Relaxed structures from a DFT study of SiH3N(CH3)2 adsorbed on Ru/Si-terminated CsCl-type RuSi(110) precovered with 14.4 Si per nm²

They can include metastable forms and reference structures, such as a clean host or a free molecule. Learned potentials proposed many of the starting structures, and made any amorphous part.

A slab (C2H9NRu32Si47), relaxed in rev-vdW-DF2 with the first 32 atoms held:
91
Lattice="10.1525 0 0 -3.3842 9.5719 0 0 0 25" pbc="T T F"
Ru 0.846 1.196 6
Si 3.384 1.196 6
Ru 5.922 1.196 6
Si 8.46 1.196 6
Si 0 3.59 6
Ru 2.538 3.59 6
Si 5.076 3.59 6
Ru 7.614 3.59 6
Ru -0.846 5.982 6
Si 1.692 5.982 6
Ru 4.23 5.982 6
Si 6.768 5.982 6
Si -1.692 8.375 6
Ru 0.846 8.375 6
Si 3.384 8.375 6
Ru 5.922 8.375 6
Si 0 0 8.072
Ru 2.538 0 8.072
Si 5.076 0 8.072
Ru 7.614 0 8.072
Ru -0.846 2.393 8.072
Si 1.692 2.393 8.072
Ru 4.23 2.393 8.072
Si 6.768 2.393 8.072
Si -1.692 4.786 8.072
Ru 0.846 4.786 8.072
Si 3.384 4.786 8.072
Ru 5.922 4.786 8.072
Ru -2.538 7.179 8.072
Si 0 7.179 8.072
Ru 2.538 7.179 8.072
Si 5.076 7.179 8.072
Si 3.416 1.229 10.131
Ru 5.917 1.184 10.146
Ru 2.534 3.593 10.147
Si 5.082 3.61 10.13
Ru 7.604 3.587 10.124
Si 6.794 6.015 10.123
Si -1.686 8.398 10.13
Ru 0.835 8.37 10.125
Ru 5.92 8.379 10.145
Ru 0.85 1.192 10.158
Si 8.441 1.151 10.164
Si -0.024 3.546 10.172
Si 1.672 5.935 10.172
Ru -0.855 5.973 10.158
Ru 4.228 5.978 10.152
Si 3.361 8.329 10.163
Si 6.732 2.418 12.115
Si -0.038 7.215 12.119
Si 0.03 0.024 12.241
Ru 2.629 0.124 12.216
Ru 9.136 2.258 12.213
Si 1.729 2.369 12.162
Ru 4.309 2.528 12.236
Si -1.671 4.744 12.177
Ru 6 4.918 12.201
Ru 2.377 7.045 12.215
Si 5.095 7.158 12.164
Ru -2.473 7.311 12.24
Ru 4.135 9.398 12.23
Si 1.714 9.531 12.167
Ru 0.758 4.611 12.251
Si 3.427 4.797 12.257
Si 3.944 0.872 14.273
Si 5.915 3.651 14.31
Si 7.312 5.668 14.27
Si 7.696 1.992 14.375
Si 1.107 3.154 14.402
Si 0.906 6.706 14.364
Si 4.443 7.927 14.424
Si -0.797 8.44 14.373
Si 6.286 0.116 14.461
Si -0.212 1.194 14.468
Si -0.517 4.847 14.486
Si 3.157 5.952 14.464
Si 6.967 8.117 14.532
Si 3.583 3.255 14.723
H 2.476 1.322 16.949
H 4.915 1.425 16.982
N 3.618 3.096 17.103
H 1.519 2.8 17.25
H 5.74 2.998 17.15
H 4.72 5.509 17.252
H 2.242 5.344 17.437
C 2.453 2.277 17.5
C 4.871 2.408 17.479
Si 3.558 4.75 17.785
H 2.468 2.063 18.584
H 4.927 2.257 18.572
H 3.679 4.619 19.274

A slab (C2H9NRu32Si47), relaxed in rev-vdW-DF2 with the first 32 atoms held:
91
Lattice="10.1525 0 0 -3.3842 9.5719 0 0 0 25" pbc="T T F"
Ru 0.846 1.196 6
Si 3.384 1.196 6
Ru 5.922 1.196 6
Si 8.46 1.196 6
Si 0 3.59 6
Ru 2.538 3.59 6
Si 5.076 3.59 6
Ru 7.614 3.59 6
Ru -0.846 5.982 6
Si 1.692 5.982 6
Ru 4.23 5.982 6
Si 6.768 5.982 6
Si -1.692 8.375 6
Ru 0.846 8.375 6
Si 3.384 8.375 6
Ru 5.922 8.375 6
Si 0 0 8.072
Ru 2.538 0 8.072
Si 5.076 0 8.072
Ru 7.614 0 8.072
Ru -0.846 2.393 8.072
Si 1.692 2.393 8.072
Ru 4.23 2.393 8.072
Si 6.768 2.393 8.072
Si -1.692 4.786 8.072
Ru 0.846 4.786 8.072
Si 3.384 4.786 8.072
Ru 5.922 4.786 8.072
Ru -2.538 7.179 8.072
Si 0 7.179 8.072
Ru 2.538 7.179 8.072
Si 5.076 7.179 8.072
Si 3.414 1.235 10.133
Ru 2.536 3.588 10.123
Si 5.097 3.621 10.132
Ru 7.605 3.58 10.127
Ru 4.226 5.98 10.148
Si -1.674 8.406 10.136
Ru 0.838 8.367 10.121
Ru 5.929 8.37 10.126
Si 8.428 1.147 10.174
Ru 0.839 1.195 10.153
Ru 5.913 1.186 10.157
Si -0.022 3.542 10.159
Si 1.658 5.934 10.167
Ru -0.863 5.975 10.164
Si 6.791 6.01 10.162
Si 3.363 8.329 10.152
Si 0.018 0.041 12.214
Ru 2.642 0.133 12.199
Ru 9.139 2.261 12.226
Si 1.701 2.365 12.19
Si 6.71 2.444 12.17
Ru 4.288 2.559 12.212
Ru 0.774 4.597 12.211
Si -1.658 4.726 12.179
Si 3.402 4.819 12.195
Ru 6.026 4.916 12.218
Ru 2.385 7.045 12.212
Si 5.093 7.144 12.179
Si -0.04 7.225 12.159
Ru -2.477 7.354 12.24
Ru 4.163 9.374 12.206
Si 1.734 9.526 12.176
Si 7.528 5.856 14.244
Si 4.123 1.083 14.264
Si 6.409 0.269 14.424
Si 7.762 2.196 14.43
Si -0.331 5.039 14.426
Si 3.247 6.151 14.421
Si 1.008 6.971 14.433
Si -0.151 1.372 14.45
Si 1.258 3.305 14.488
Si 3.823 3.618 14.452
Si 4.598 8.102 14.46
Si 7.116 8.372 14.507
Si -0.634 8.755 14.498
Si 6.217 4.013 14.827
N 6.218 4.134 17.009
H 4.324 5.093 17.018
H 5.725 6.2 16.984
H 4.677 2.677 17.073
H 6.327 2.021 17.238
H 8.737 3.266 17.16
H -1.789 5.732 17.215
C 5.339 5.263 17.411
C 5.667 2.853 17.523
Si 7.896 4.39 17.64
H 5.286 5.345 18.51
H 5.565 2.886 18.621
H 7.76 4.346 19.131

A slab (C2H9NRu32Si47), relaxed in rev-vdW-DF2 with the first 32 atoms held:
91
Lattice="10.1525 0 0 -3.3842 9.5719 0 0 0 25" pbc="T T F"
Ru 0.846 1.196 6
Si 3.384 1.196 6
Ru 5.922 1.196 6
Si 8.46 1.196 6
Si 0 3.59 6
Ru 2.538 3.59 6
Si 5.076 3.59 6
Ru 7.614 3.59 6
Ru -0.846 5.982 6
Si 1.692 5.982 6
Ru 4.23 5.982 6
Si 6.768 5.982 6
Si -1.692 8.375 6
Ru 0.846 8.375 6
Si 3.384 8.375 6
Ru 5.922 8.375 6
Si 0 0 8.072
Ru 2.538 0 8.072
Si 5.076 0 8.072
Ru 7.614 0 8.072
Ru -0.846 2.393 8.072
Si 1.692 2.393 8.072
Ru 4.23 2.393 8.072
Si 6.768 2.393 8.072
Si -1.692 4.786 8.072
Ru 0.846 4.786 8.072
Si 3.384 4.786 8.072
Ru 5.922 4.786 8.072
Ru -2.538 7.179 8.072
Si 0 7.179 8.072
Ru 2.538 7.179 8.072
Si 5.076 7.179 8.072
Si 3.416 1.228 10.129
Ru 5.915 1.185 10.147
Ru 2.537 3.592 10.145
Si 5.083 3.611 10.129
Ru 7.605 3.586 10.124
Si 6.794 6.016 10.121
Si -1.685 8.398 10.13
Ru 0.837 8.368 10.128
Ru 5.919 8.38 10.146
Ru 0.851 1.192 10.159
Si 8.441 1.151 10.165
Si -0.024 3.546 10.169
Si 1.672 5.935 10.175
Ru -0.856 5.974 10.156
Ru 4.226 5.98 10.153
Si 3.361 8.329 10.165
Si 6.734 2.413 12.112
Si -0.039 7.215 12.123
Si 0.03 0.025 12.243
Ru 2.632 0.127 12.215
Ru 9.137 2.259 12.215
Si 1.732 2.369 12.158
Ru 4.31 2.535 12.242
Ru 0.759 4.608 12.24
Si -1.67 4.746 12.175
Ru 6 4.923 12.199
Ru 2.376 7.042 12.227
Si 5.097 7.161 12.166
Ru -2.473 7.314 12.239
Ru 4.133 9.399 12.232
Si 1.713 9.531 12.169
Si 3.423 4.8 12.254
Si 3.943 0.903 14.271
Si 5.906 3.631 14.292
Si 7.311 5.662 14.263
Si 7.696 1.984 14.375
Si 1.098 3.148 14.392
Si 0.901 6.719 14.375
Si 4.448 7.935 14.426
Si -0.79 8.46 14.378
Si 6.278 0.116 14.464
Si -0.214 1.187 14.477
Si -0.516 4.849 14.474
Si 3.154 5.964 14.475
Si 6.975 8.114 14.532
Si 3.569 3.302 14.735
H 4.487 5.313 17.038
N 3.58 3.397 17.09
H 5.631 3.952 17.143
H 2.067 4.881 17.055
H 5.189 1.264 17.189
H 2.73 0.876 17.311
H 1.47 3.213 17.265
C 2.27 3.914 17.542
C 4.659 4.325 17.495
Si 3.876 1.736 17.701
H 2.257 4.058 18.638
H 4.69 4.439 18.593
H 3.934 1.855 19.195

A slab (C2H9NRu32Si47), relaxed in rev-vdW-DF2 with the first 32 atoms held:
91
Lattice="10.1525 0 0 -3.3842 9.5719 0 0 0 25" pbc="T T F"
Ru 0.846 1.196 6
Si 3.384 1.196 6
Ru 5.922 1.196 6
Si 8.46 1.196 6
Si 0 3.59 6
Ru 2.538 3.59 6
Si 5.076 3.59 6
Ru 7.614 3.59 6
Ru -0.846 5.982 6
Si 1.692 5.982 6
Ru 4.23 5.982 6
Si 6.768 5.982 6
Si -1.692 8.375 6
Ru 0.846 8.375 6
Si 3.384 8.375 6
Ru 5.922 8.375 6
Si 0 0 8.072
Ru 2.538 0 8.072
Si 5.076 0 8.072
Ru 7.614 0 8.072
Ru -0.846 2.393 8.072
Si 1.692 2.393 8.072
Ru 4.23 2.393 8.072
Si 6.768 2.393 8.072
Si -1.692 4.786 8.072
Ru 0.846 4.786 8.072
Si 3.384 4.786 8.072
Ru 5.922 4.786 8.072
Ru -2.538 7.179 8.072
Si 0 7.179 8.072
Ru 2.538 7.179 8.072
Si 5.076 7.179 8.072
Si 3.414 1.235 10.134
Ru 2.535 3.588 10.124
Si 5.097 3.621 10.132
Ru 7.606 3.579 10.127
Ru 4.226 5.979 10.147
Si 3.362 8.328 10.15
Si -1.675 8.406 10.137
Ru 0.837 8.367 10.122
Ru 5.931 8.369 10.125
Si 8.428 1.147 10.175
Ru 0.838 1.196 10.155
Ru 5.912 1.186 10.155
Si -0.022 3.543 10.16
Si 1.658 5.934 10.167
Ru -0.863 5.974 10.164
Si 6.792 6.01 10.161
Si 0.016 0.04 12.213
Ru 2.641 0.133 12.2
Ru 9.139 2.262 12.23
Si 1.701 2.367 12.191
Si 6.71 2.444 12.168
Ru 4.288 2.557 12.211
Ru 0.773 4.599 12.216
Si -1.66 4.728 12.182
Si 3.403 4.818 12.195
Ru 6.025 4.915 12.215
Ru 2.386 7.045 12.211
Si 5.092 7.143 12.178
Si -0.039 7.225 12.159
Ru -2.477 7.351 12.241
Ru 4.163 9.374 12.201
Si 1.733 9.527 12.174
Si 7.519 5.854 14.248
Si 4.122 1.083 14.266
Si 6.41 0.268 14.415
Si 7.766 2.193 14.427
Si -0.337 5.04 14.433
Si 3.255 6.15 14.421
Si 1.013 6.965 14.43
Si -0.143 1.373 14.452
Si 1.259 3.311 14.492
Si 3.824 3.615 14.454
Si 4.601 8.104 14.457
Si 7.117 8.371 14.506
Si -0.631 8.749 14.496
Si 6.211 4.006 14.822
H 8.357 3.616 17.001
N 6.281 4.044 17.024
H 6.608 1.951 17.131
H 4.89 2.436 17.092
H 7.955 5.35 17.132
H 5.547 6.608 17.05
H 3.76 4.883 17.286
C 5.88 2.694 17.495
C 7.668 4.341 17.463
Si 5.14 5.305 17.636
H 5.854 2.655 18.598
H 7.751 4.274 18.561
H 5.313 5.314 19.122

A slab (C2H9NRu32Si47), relaxed in rev-vdW-DF2 with the first 32 atoms held:
91
Lattice="10.1525 0 0 -3.3842 9.5719 0 0 0 25" pbc="T T F"
Ru 0.846 1.196 6
Si 3.384 1.196 6
Ru 5.922 1.196 6
Si 8.46 1.196 6
Si 0 3.59 6
Ru 2.538 3.59 6
Si 5.076 3.59 6
Ru 7.614 3.59 6
Ru -0.846 5.982 6
Si 1.692 5.982 6
Ru 4.23 5.982 6
Si 6.768 5.982 6
Si -1.692 8.375 6
Ru 0.846 8.375 6
Si 3.384 8.375 6
Ru 5.922 8.375 6
Si 0 0 8.072
Ru 2.538 0 8.072
Si 5.076 0 8.072
Ru 7.614 0 8.072
Ru -0.846 2.393 8.072
Si 1.692 2.393 8.072
Ru 4.23 2.393 8.072
Si 6.768 2.393 8.072
Si -1.692 4.786 8.072
Ru 0.846 4.786 8.072
Si 3.384 4.786 8.072
Ru 5.922 4.786 8.072
Ru -2.538 7.179 8.072
Si 0 7.179 8.072
Ru 2.538 7.179 8.072
Si 5.076 7.179 8.072
Si 3.416 1.228 10.129
Ru 5.915 1.185 10.147
Ru 2.537 3.592 10.146
Si 5.082 3.611 10.129
Ru 7.604 3.586 10.124
Si 6.794 6.016 10.121
Si -1.685 8.398 10.13
Ru 0.837 8.368 10.128
Ru 5.919 8.38 10.146
Ru 0.851 1.192 10.158
Si 8.441 1.151 10.164
Si -0.024 3.546 10.169
Si 1.672 5.935 10.175
Ru -0.856 5.974 10.156
Ru 4.226 5.979 10.153
Si 3.361 8.33 10.165
Si 6.734 2.413 12.112
Si -0.039 7.215 12.123
Si 0.03 0.025 12.242
Ru 2.632 0.126 12.214
Ru 9.137 2.259 12.214
Si 1.731 2.368 12.159
Ru 4.31 2.534 12.242
Ru 0.759 4.608 12.241
Si -1.671 4.746 12.175
Ru 6 4.923 12.2
Ru 2.377 7.042 12.226
Si 5.095 7.16 12.166
Ru -2.474 7.313 12.238
Ru 4.133 9.4 12.233
Si 1.713 9.53 12.169
Si 3.422 4.799 12.256
Si 3.944 0.903 14.27
Si 5.903 3.629 14.291
Si 7.31 5.662 14.263
Si 7.696 1.985 14.373
Si 1.097 3.147 14.392
Si 0.903 6.716 14.373
Si 4.45 7.937 14.427
Si -0.788 8.459 14.378
Si 6.278 0.117 14.466
Si -0.214 1.186 14.477
Si -0.517 4.849 14.474
Si 3.158 5.965 14.477
Si 6.978 8.115 14.531
Si 3.567 3.3 14.735
H 4.63 5.212 17.043
N 3.565 3.38 17.093
H 2.178 4.983 17.064
H 2.519 0.932 17.247
H 5.005 1.129 17.229
H 1.445 3.368 17.249
H 5.654 3.761 17.175
C 2.297 3.997 17.541
C 4.711 4.217 17.509
Si 3.712 1.695 17.694
H 2.287 4.129 18.638
H 4.734 4.336 18.608
H 3.718 1.794 19.19

A slab (Ru32Si46), relaxed in rev-vdW-DF2 with the first 32 atoms held:
78
Lattice="10.1525 0 0 -3.3842 9.5719 0 0 0 25" pbc="T T F"
Ru 0.846 1.196 6
Si 3.384 1.196 6
Ru 5.922 1.196 6
Si 8.46 1.196 6
Si 0 3.59 6
Ru 2.538 3.59 6
Si 5.076 3.59 6
Ru 7.614 3.59 6
Ru -0.846 5.982 6
Si 1.692 5.982 6
Ru 4.23 5.982 6
Si 6.768 5.982 6
Si -1.692 8.375 6
Ru 0.846 8.375 6
Si 3.384 8.375 6
Ru 5.922 8.375 6
Si 0 0 8.072
Ru 2.538 0 8.072
Si 5.076 0 8.072
Ru 7.614 0 8.072
Ru -0.846 2.393 8.072
Si 1.692 2.393 8.072
Ru 4.23 2.393 8.072
Si 6.768 2.393 8.072
Si -1.692 4.786 8.072
Ru 0.846 4.786 8.072
Si 3.384 4.786 8.072
Ru 5.922 4.786 8.072
Ru -2.538 7.179 8.072
Si 0 7.179 8.072
Ru 2.538 7.179 8.072
Si 5.076 7.179 8.072
Si 3.411 1.228 10.135
Ru 2.535 3.591 10.142
Si 5.085 3.613 10.133
Ru 7.606 3.585 10.124
Si 6.795 6.014 10.133
Si -1.683 8.399 10.132
Ru 0.837 8.371 10.124
Ru 5.92 8.377 10.141
Ru 0.847 1.191 10.152
Ru 5.913 1.189 10.152
Si 8.438 1.151 10.168
Si -0.023 3.546 10.166
Si 1.669 5.937 10.169
Ru -0.855 5.974 10.153
Ru 4.23 5.977 10.152
Si 3.361 8.331 10.165
Si 6.73 2.432 12.128
Si -0.04 7.22 12.128
Si 0.029 0.016 12.234
Ru 2.615 0.113 12.207
Ru 9.145 2.259 12.216
Si 1.714 2.364 12.168
Ru 4.296 2.518 12.229
Ru 0.76 4.612 12.231
Si -1.671 4.744 12.173
Si 3.415 4.803 12.237
Ru 5.999 4.9 12.206
Ru 2.376 7.046 12.214
Si 5.097 7.15 12.169
Ru -2.475 7.303 12.227
Ru 4.143 9.397 12.229
Si 1.713 9.53 12.172
Si 3.983 0.907 14.292
Si 7.364 5.693 14.289
Si 7.697 1.976 14.381
Si 1.1 3.149 14.431
Si 6.005 3.719 14.403
Si 0.926 6.757 14.379
Si 4.484 7.936 14.433
Si -0.759 8.507 14.408
Si 6.295 0.099 14.46
Si -0.216 1.191 14.463
Si 3.621 3.35 14.527
Si -0.477 4.882 14.464
Si 3.167 5.977 14.463
Si 7.007 8.141 14.523
